GaGd<sub>4</sub>SbS<sub>9</sub> (Aea2), using the r²SCAN-relaxed structure
functional: HISS
calculated minimum direct band gap: 3.58 eV
measured: band gap = 2.41 eV (orthorhombic)